Simulation summary

r2SCAN-D4/SMD//B3LYP-D4 run on H3PO4-assisted hydrolysis of the Si–O bond in SiF3-OZr(OH)3 (zirconium silicate cluster model) in aqueous solution, associative pathway, 3 additional explicit waters, etchant concentration 1 mol/L (remark: this method missed its lab check; the change with temperature is unreliable; the metal has fewer neighbors than in many solids, so may react far more easily than its film; the metal may hold too few waters; forms with a further bridge, which can be much lower, were left out) finished: log10 of the Eyring rate per bond in s⁻¹ (80 °C, 1 mol/L of etchant) = 7.5, log10 of the Eyring rate per bond in s⁻¹ (160 °C, 1 mol/L of etchant) = 8.5
LC-ωPBE-D3(BJ)/SMD//B3LYP-D4 run on aqueous cleavage of the Si-O bond of Si(NH2)2(OH)-OSiH3 (a cluster model of silicon oxynitride) by HO2⁻ (keeping its O-O bond), associative pathway, 3 additional explicit waters, etchant concentration 1 mol/L (remark: this method missed its lab check; the change with temperature is unreliable; probably overstates the barrier, as another protonated group would leave first) finished: log10 of the Eyring rate per bond in s⁻¹ (80 °C, 1 mol/L of etchant) = 3.5
LC-ωPBE-D3(BJ)/SMD//B3LYP-D4 run on aqueous-phase reaction of SiF3-OH with H3PO4 and H3O⁺ that breaks the Si–O bond, explicit solvation by 3 extra waters, 1 molar etchant in preassociated form, associative channel (remark: this method missed its lab check; the change with temperature is unreliable) finished: log10 of the Eyring rate per bond in s⁻¹ (80 °C, 1 mol/L of preassociated etchant) = 2.3, log10 of the Eyring rate per bond in s⁻¹ (160 °C, 1 mol/L of preassociated etchant) = 2.3
r2SCAN-D4/SMD//B3LYP-D4 run on aqueous-phase Ge-H oxidation of GeH3-H by H2O2 with NH3, one-step oxidation by 1 molar preassociated etchant with 3 added explicit waters (remark: this method missed its lab check; the change with temperature is unreliable; B3LYP-D4 and ωB97M-V disagree, so the saddle may be misplaced; ωB97M-V's barriers for Ge and SiGe are far above those from measured etch rates) finished: log10 of the Eyring rate per bond in s⁻¹ (80 °C, 1 mol/L of preassociated etchant) = -2.8
PBE0-D3(BJ)/SMD//B3LYP-D4 run on HCl-induced splitting of Al(OH)2(H2O)-PH2 (AlP model cluster) at its Al–P bond under aqueous conditions, via initial addition of the incoming ligand to the metal, 1 M etchant as a preformed complex, 3 added explicit waters (remark: this method missed its lab check; the change with temperature is unreliable; the metal has fewer neighbors than in many solids, so may react far more easily than its film; the metal may hold too few waters; ωB97M-V's barriers on metals are below measured ones) finished: log10 of the Eyring rate per bond in s⁻¹ (80 °C, 1 mol/L of preassociated etchant) = 7.2
LC-ωPBE-D3(BJ)/SMD//B3LYP-D4 run on breaking of the Ti-O bond in a cluster model of TiO2, Ti(OH)2F-OTi(OH)3, on reaction with OH⁻ in the aqueous phase, 1 M etchant, +3 explicit H2O, hydrolytic cleavage (remark: this method missed its lab check; the change with temperature is unreliable; the metal has fewer neighbors than in many solids, so may react far more easily than its film; the metal may hold too few waters; ωB97M-V's barriers on metals are below measured ones; forms with a further bridge, which can be much lower, were left out) finished: log10 of the Eyring rate per bond in s⁻¹ (80 °C, 1 mol/L of etchant) = 7.5
LC-ωPBE-D3(BJ)/SMD//B3LYP-D4 run on the aqueous cleavage of the Ge-H bond of Ge(SiH3)3-H (a cluster model of SiGe) by HF with H3O⁺, 3 further explicit waters, etchant at 1 mol/L, its parts already together, direct path with no adduct (remark: this method missed its lab check; the change with temperature is unreliable; ωB97M-V's barriers for Ge and SiGe are far above those from measured etch rates) finished: log10 of the Eyring rate per bond in s⁻¹ (80 °C, 1 mol/L of preassociated etchant) = -10.3
LC-ωPBE-D3(BJ)/SMD//B3LYP-D4 run on the aqueous cleavage of the Si-Sb bond of SiH2(OH)-SbH2 (a cluster model of antimony-doped silicon) by OH⁻ with N(CH3)4⁺, 3 further explicit waters, etchant at 1 mol/L, its parts already together, direct path with no adduct (remark: this method missed its lab check; the change with temperature is unreliable) finished: log10 of the Eyring rate per bond in s⁻¹ (80 °C, 1 mol/L of preassociated etchant) = 4.3
PBE0-D3(BJ)/SMD//B3LYP-D4 run on HF-assisted oxidation by H2O2 in water of the Ge-Si bond in a GeH(SiH3)2-SiH3 cluster representing SiGe, 3 extra waters included explicitly, relative to the preassociated etchant at 1 M, multistep oxidation path (remark: this method missed its lab check; the change with temperature is unreliable; ωB97M-V's barriers for Ge and SiGe are far above those from measured etch rates) finished: log10 of the Eyring rate per bond in s⁻¹ (80 °C, 1 mol/L of preassociated etchant) = -5.4
ωB97M-V/C-PCM//B3LYP-D4 run on aqueous reaction Si(NH2)3-NH2 + F⁻ (Si–N cleavage, SiN_x cluster model), no extra explicit H2O, [etchant] = 1 M, associative mechanism (remark: this method missed its lab check; the change with temperature is unreliable; with so few waters the barrier may be far off; ωB97M-V's Si-N barriers are far below those from measured etch rates) finished: log10 of the Eyring rate per bond in s⁻¹ (80 °C, 1 mol/L of etchant) = -2.3
r2SCAN-D4/SMD//B3LYP-D4 run on Si-H scission by NH2O⁻ (aq., SiH2(GeH3)-H cluster for SiGe), associative pathway, 3 additional explicit waters, etchant concentration 1 mol/L (remark: this method missed its lab check; the change with temperature is unreliable) finished: log10 of the Eyring rate per bond in s⁻¹ (80 °C, 1 mol/L of etchant) = 2.5
LC-ωPBE-D3(BJ)/SMD//B3LYP-D4 run on the aqueous cleavage of the In-Sb bond of InCl2(H2O)-SbH2 (a cluster model of InSb) by acid hydrolysis with H3O⁺, 3 further explicit waters, etchant at 1 mol/L, hydrolysis (remark: this method missed its lab check; the metal has fewer neighbors than in many solids, so may react far more easily than its film; the metal may hold too few waters; ωB97M-V's barriers on metals are below measured ones) finished: log10 of the Eyring rate per bond in s⁻¹ (25 °C, 1 mol/L of etchant) = -2.5
LC-ωPBE-D3(BJ)/SMD//B3LYP-D4 run on Si(GeH3)3–GeH3 + H3O⁺(aq) (Si–Ge acid hydrolysis, SiGe cluster model), direct reaction in 1 M etchant without forming an adduct, 3 extra explicit solvent waters (remark: this method missed its lab check; the change with temperature is unreliable; probably too high, as the hydronium must stay beside the bond; ωB97M-V's barriers for Ge and SiGe are far above those from measured etch rates) finished: log10 of the Eyring rate per bond in s⁻¹ (80 °C, 1 mol/L of etchant) = -19.0, log10 of the Eyring rate per bond in s⁻¹ (160 °C, 1 mol/L of etchant) = -15.0
ωB97M-V/C-PCM//B3LYP-D4 run on Si-N bond breaking by H2O (aqueous, Si3N4 cluster model Si(NH2)3-NH2), 1 extra explicit H2O, pure water with no added etchant, stepwise via adduct (remark: this method missed its lab check; the change with temperature is unreliable; ωB97M-V's Si-N barriers are far below those from measured etch rates) finished: log10 of the Eyring rate per bond in s⁻¹ (80 °C, in pure water) = -2.4, log10 of the Eyring rate per bond in s⁻¹ (160 °C, in pure water) = -1.0
PBE0-D3(BJ)/SMD//B3LYP-D4 run on oxidation of the Si–H bond in SiF3-H by H2SO5 in aqueous solution, 3 extra waters included explicitly, relative to the preassociated etchant at 1 M, multistep oxidation path (remark: this method missed its lab check; the change with temperature is unreliable) finished: log10 of the Eyring rate per bond in s⁻¹ (80 °C, 1 mol/L of preassociated etchant) = -0.9, log10 of the Eyring rate per bond in s⁻¹ (130 °C, 1 mol/L of preassociated etchant) = -0.3
ωB97M-V/C-PCM//B3LYP-D4 run on the aqueous oxidation of the Si-H bond of SiH(GeH3)2-H (a cluster model of SiGe) by peracetic acid with HF, 3 further explicit waters, etchant at 1 mol/L, its parts already together, one-step oxidation (remark: this method missed its lab check; the change with temperature is unreliable) finished: log10 of the Eyring rate per bond in s⁻¹ (80 °C, 1 mol/L of preassociated etchant) = -10.1
LC-ωPBE-D3(BJ)/SMD//B3LYP-D4 run on MoO2(OH)–OMoO2OH + H3O⁺(aq) (Mo–O acid hydrolysis, MoO3 cluster model), 1 M etchant, +3 explicit H2O, hydrolytic cleavage (remark: this method missed its lab check; the change with temperature is unreliable; the metal has fewer neighbors than in many solids, so may react far more easily than its film; the metal may hold too few waters; ωB97M-V's barriers on metals are below measured ones; forms with a further bridge, which can be much lower, were left out) finished: log10 of the Eyring rate per bond in s⁻¹ (160 °C, 1 mol/L of etchant) = 2.9
LC-ωPBE-D3(BJ)/SMD//B3LYP-D4 run on Ge–Si scission in SiGe by F⁻(aq) with NH4⁺(aq) (cluster model: Ge(SiH3)3-SiH3), explicit solvation by 3 extra waters, 1 molar etchant in preassociated form, direct channel, not via an adduct (remark: this method missed its lab check; the change with temperature is unreliable; a lower path may exist; ωB97M-V's barriers for Ge and SiGe are far above those from measured etch rates) finished: log10 of the Eyring rate per bond in s⁻¹ (80 °C, 1 mol/L of preassociated etchant) = -19.6
LC-ωPBE-D3(BJ)/SMD//B3LYP-D4 run on HF-mediated Ge–O cleavage of GeF3-OSiH3 in water (cluster model for the oxide of SiGe), associative pathway, 3 additional explicit waters, etchant concentration 1 mol/L (remark: this method missed its lab check; the change with temperature is unreliable) finished: log10 of the Eyring rate per bond in s⁻¹ (80 °C, 1 mol/L of etchant) = 6.7
ωB97M-V/C-PCM//B3LYP-D4 run on water attack on cluster-modeled SiO2 (Si(OH)F2-OSiH3) with Si-O bond rupture in aqueous solution, 1 extra explicit H2O, pure water with no added etchant, stepwise via adduct (remark: this method missed its lab check; the change with temperature is unreliable) finished: log10 of the Eyring rate per bond in s⁻¹ (80 °C, in pure water) = -0.1, log10 of the Eyring rate per bond in s⁻¹ (160 °C, in pure water) = 0.9
r2SCAN-D4/SMD//B3LYP-D4 run on aqueous cleavage of the B-O bond of BF2-OSi(OH)3 (a cluster model of borosilicate glass) by F⁻ with NH4⁺, explicit solvation by 3 extra waters, 1 molar etchant in preassociated form, associative channel (remark: this method missed its lab check; the change with temperature is unreliable) finished: log10 of the Eyring rate per bond in s⁻¹ (80 °C, 1 mol/L of preassociated etchant) = -1.9
DLPNO-CCSD(T)/CBS//B3LYP-D4 plus ωB97M-V/SMD solvation run on Si–N bond cleavage by aqueous OH⁻ in the silicon nitride cluster model Si(OH)3-NH2, associative pathway, 2 additional explicit waters, etchant concentration 1 mol/L (remark: this method missed its lab check; the change with temperature is unreliable; ωB97M-V's Si-N barriers are far below those from measured etch rates) finished: log10 of the Eyring rate per bond in s⁻¹ (80 °C, 1 mol/L of etchant) = 5.2
LC-ωPBE-D3(BJ)/SMD//B3LYP-D4 run on the aqueous cleavage of the Si-O bond of SiF3-OAl(OH)2(H2O) (a cluster model of a silicate of Al) by H3PO4, 3 further explicit waters, etchant at 1 mol/L, associative path (remark: this method missed its lab check; the change with temperature is unreliable; the metal has fewer neighbors than in many solids, so may react far more easily than its film; the metal may hold too few waters; forms with a further bridge, which can be much lower, were left out) finished: log10 of the Eyring rate per bond in s⁻¹ (80 °C, 1 mol/L of etchant) = 6.4, log10 of the Eyring rate per bond in s⁻¹ (160 °C, 1 mol/L of etchant) = 7.7
PBE0-D3(BJ)/SMD//B3LYP-D4 run on the aqueous cleavage of the Sn-O bond of SnF3-OSn(OH)3 (a cluster model of SnO2) by water, 3 further explicit waters, in pure water, hydrolysis (remark: this method missed its lab check; the change with temperature is unreliable; the metal has fewer neighbors than in many solids, so may react far more easily than its film; the metal may hold too few waters; ωB97M-V's barriers on metals are below measured ones; forms with a further bridge, which can be much lower, were left out) finished: log10 of the Eyring rate per bond in s⁻¹ (80 °C, in pure water) = 3.5, log10 of the Eyring rate per bond in s⁻¹ (160 °C, in pure water) = 5.2
LC-ωPBE-D3(BJ)/SMD//B3LYP-D4 run on Si-N bond breaking by H2O (aqueous, Si3N4 cluster model Si(NH2)2(OH)-NHSiH3), 6 additional explicit water molecules, pure water, associative mechanism (remark: this method missed its lab check; the change with temperature is unreliable; ωB97M-V's Si-N barriers are far below those from measured etch rates) finished: log10 of the Eyring rate per bond in s⁻¹ (80 °C, in pure water) = 4.4, log10 of the Eyring rate per bond in s⁻¹ (160 °C, in pure water) = 4.0
LC-ωPBE-D3(BJ)/SMD//B3LYP-D4 run on the aqueous cleavage of the Si-O bond of SiF3-OZr(OH)3 (a cluster model of a silicate of Zr) by OH⁻, 3 further explicit waters, etchant at 1 mol/L, associative path (remark: this method missed its lab check; the change with temperature is unreliable; the metal has fewer neighbors than in many solids, so may react far more easily than its film; the metal may hold too few waters; forms with a further bridge, which can be much lower, were left out) finished: log10 of the Eyring rate per bond in s⁻¹ (80 °C, 1 mol/L of etchant) = 6.1
PBE0-D3(BJ)/SMD//B3LYP-D4 run on aqueous cleavage of the Si-O bond of Si(C(CH3)3)(CH3)2-OSiH3 (a cluster model of a silylated oxide or low-k film) by OH⁻, associative pathway, 3 additional explicit waters, etchant concentration 1 mol/L (remark: this method missed its lab check; the change with temperature is unreliable) finished: log10 of the Eyring rate per bond in s⁻¹ (80 °C, 1 mol/L of etchant) = -3.5
ωB97M-V/C-PCM//B3LYP-D4 run on the aqueous cleavage of the Si-O bond of Si(OH)3-OB(OH)2 (a cluster model of borosilicate glass) by two HF, 3 further explicit waters, etchant at 1 mol/L, its parts already together, associative path (remark: this method missed its lab check; the change with temperature is unreliable) finished: log10 of the Eyring rate per bond in s⁻¹ (80 °C, 1 mol/L of preassociated etchant) = 1.1
r2SCAN-D4/SMD//B3LYP-D4 run on aqueous cleavage of the Si-Ge bond of Si(OH)-Ge at a corner of a ten-atom cage cut from silicon and capped with H, as on a (111) face, with Si elsewhere (a cluster model of SiGe) by water, neat H₂O, direct path not via an adduct, 3 added explicit H₂O (remark: this method missed its lab check; the change with temperature is unreliable; ωB97M-V's barriers for Ge and SiGe are far above those from measured etch rates) finished: log10 of the Eyring rate per bond in s⁻¹ (80 °C, in pure water) = 1.1, log10 of the Eyring rate per bond in s⁻¹ (160 °C, in pure water) = 1.7
ωB97M-V/C-PCM//B3LYP-D4 run on the aqueous oxidation of the Cd-Te bond of Cd(OH)(H2O)2-TeH (a cluster model of CdTe) by H2O2, 3 further explicit waters, etchant at 1 mol/L, multistep oxidation (remark: this method missed its lab check; the change with temperature is unreliable; B3LYP-D4 and ωB97M-V disagree, so the saddle may be misplaced; probably too high, as this functional overestimates saddles with a long O-O bond; the metal has fewer neighbors than in many solids, so may react far more easily than its film; the metal may hold too few waters; ωB97M-V's barriers on metals are below measured ones) finished: log10 of the Eyring rate per bond in s⁻¹ (80 °C, 1 mol/L of etchant) = -2.1
PBE0-D3(BJ)/SMD//B3LYP-D4 run on cleavage of the Hf-N linkage between Hf(NH2)3 and NHHf(NH2)3 by H3PO4 in aqueous solution (cluster model of a nitrogen-rich Hf nitride), 3 additional explicit H₂O, etchant at 1 mol L⁻¹, path starting with binding of the new group at the metal center (remark: this method missed its lab check; the change with temperature is unreliable; the metal has fewer neighbors than in many solids, so may react far more easily than its film; the metal may hold too few waters; ωB97M-V's barriers on metals are below measured ones; forms with a further bridge, which can be much lower, were left out) finished: log10 of the Eyring rate per bond in s⁻¹ (80 °C, 1 mol/L of etchant) = 2.4
ωB97M-V/C-PCM//B3LYP-D4 run on water attack on cluster-modeled SiGe (SiH2(GeH3)-GeH3) with Si-Ge bond rupture in aqueous solution, neat H₂O, direct path not via an adduct, 2 added explicit H₂O (remark: this method missed its lab check; the change with temperature is unreliable; rough, as its top isn't a saddle; ωB97M-V's barriers for Ge and SiGe are far above those from measured etch rates) finished: log10 of the Eyring rate per bond in s⁻¹ (80 °C, in pure water) = -10.0, log10 of the Eyring rate per bond in s⁻¹ (160 °C, in pure water) = -7.2